DFT results

| formula | case | functional | remark | min. Hf-O bond distance [Å] | largest bond length d(Hf–O) [Å] | d(Hf–F) [Å] | Hf(surface)-Cl(adsorbate) bond distance [Å] |
|---|---|---|---|---|---|---|---|
| amorphous HfO2 with 6.7 F per nm² | surface Hf atom (bonded to 5 O and F, and to Cl of the adsorbate; 3.4 Å below the adsorbate-free surface's top heavy atom) beside intact adsorbed SiCl4, coverage 0.84 per nm² | r2SCAN+rVV10 | one small patch, and a learned potential made the glass; the surface is metastable, as it has a lower form; at best metastable, as a reacted form is lower | 1.95 | 2.48 | 2.09 | 3.03 |